DFT results

| Formula | Space group | System | Theory | Remark | Result |
|---|---|---|---|---|---|
| Ni₂Si | Pnma | off-center substitutional H at the Ni site, Wyckoff 4c site of Ni, shortest interatomic distance 2.32 Å (to Si) | LAK + defect scattering theory | not checked against measurements | residual resistivity in the dilute limit (averaged over directions) 12.0 μΩ cm per at.% |
| gaseous Ir(O)H | - | name: hydridooxoiridium | ωB97M-V//ωB97X-D3(BJ) | - | change in the cation's energy on relaxing from the neutral's geometry -0.05 eV; change in the anion's energy on relaxing from the neutral's geometry -0.24 eV |
| amorphous fluorinated silicon oxide (SiOF) with 7 at.% fluorine (simulation cell Si₃₆F₈O₆₈) | - | reaction Si-F + H2 → Si-H + HF of one molecule with one Si-F bond, at one 1.59 Å bond selected for a low transition-state energy, attacked Si coordinated by F (1.59 Å) and three O (1.61, 1.61 and 1.61 Å), leaving F by 1 Si | r2SCAN on r2SCAN+rVV10 geometries | the same calculation in r2SCAN+rVV10 missed its lab check on reaction energies; the glass is a bond-switching model | reaction energy (from the free gas and the empty glass, with the by-product removed to the gas, negative if favourable) 1.46 eV |
| oxygen vacancy in amorphous InGaZnO₄ (cooling rate 3 K/ps) | - | 168-atom supercell, sample 8 | HSE06 (relaxed in HSE06) + transition-state theory with r2SCAN prefactors | a learned potential made the glass; not checked against measurements; corrected for the glass's own relaxation | log10 of the defect's diffusivity in cm²/s (charge +2, at 100 °C) -23.5; log10 of the defect's diffusivity in cm²/s (charge +2, at 200 °C) -18.8; log10 of the defect's diffusivity in cm²/s (charge +2, at 300 °C) -15.8; log10 of the defect's diffusivity in cm²/s (charge +2, at 400 °C) -13.7 |
| Y₃Tl₅ | Cmcm | r2SCAN-optimized geometry with lattice parameters b < a < c | DFT (PBEsol) | - | ballistic conductance per area (across the (111) plane) 0.315 ×10¹⁵ S/m² |
| isolated slab with 3 metal-atom layers built from bulk P21/c HfO₂ in the (001) orientation | - | bare surfaces | r2SCAN+rVV10 | this method missed its lab check; it may have no barrier to the lower form; only metastable | change from the bulk in the spacing between cation layers 1 and 2 (counted from the face with the higher vacuum level) 1.9 %; change from the bulk in the spacing between cation layers 2 and 3 (counted from the face with the higher vacuum level) 0.8 % |
| HfO₂/N-incorporated SiO₂ on (001) silicon | - | Si atom (bonded to 2 O at 1.61 to 1.63 Å and 2 Si at 2.33 to 2.34 Å; 0.5 Å into the Si from the Si/SiO2 interface at the channel's upper face) in a stack | hybrid DFT (HSE06) | one small model of the interface | intrinsic-atomic-orbital (IAO) charge of Si (ground state) 1.09 e |
| isolated neutral Kr–Sr atom pair | - | lowest potential curve found, separated-atom asymptote set to zero | scalar-relativistic PBE0 | not checked against measurements | interaction energy (0.7 Å apart) 686.7 eV; interaction energy (0.8 Å apart) 433.0 eV; interaction energy (0.9 Å apart) 287.6 eV; interaction energy (1 Å apart) 196.5 eV; interaction energy (1.1 Å apart) 136.3 eV; interaction energy (1.2 Å apart) 96.29 eV |
| perovskite SrTiO3 with 3 Ba for Sr in 4 formula units | - | lowest arrangement found, (001) film at +1% biaxial strain, space group Pmm2, pseudocubic axes a ≤ b | DFT (PBEsol) | not checked against measurements; for one orientation of the dopants; the cell is polar, so this may be a frozen ferroelectric's response; omits the quantum motion that keeps real SrTiO3 non-polar; includes local shifts around the defects | ionic polarization from formal charges 23.8 μC/cm² |
| clean Si(001)-2×1, strained by +1.5% in its plane | - | reaction Sn (second layer) + Si (top layer) → Sn (top layer) + Si (second layer) (direct exchange between the top two layers; the two bonded atoms swap places directly, with no adatom or vacancy to help), 2.44 nm² cell | r2SCAN+rVV10 | a bare dimer is flat rather than buckled in some state; on this stretched face a flat dimer may be lower | zero-point correction to the activation barrier -0.03 eV; zero-point correction to the reaction energy 0.00 eV |
| non-crystalline In–Ga–Zn oxide with [In]:[Ga]:[Zn] = 1:1:2 | - | Zn atom (bonded to 4 O at 1.90 to 2.09 Å), defect-free quenched configuration #3 | DFT (r2SCAN) | such values missed their lab check; a learned potential made the glass | quadrupole coupling C_Q of ⁶⁷Zn 27.6 MHz; field-gradient asymmetry η 0.69 |
| indium-doped wurtzite GaN (50% of cation sites) | - | zero external stress, single Ga₂₄In₂₄N₄₈ SQS cell, lowest-lying free (unconstrained) switching path found, 48-f.u. cell | DFT (LDA) | not checked against measurements | switching barrier 102.8 meV per formula unit |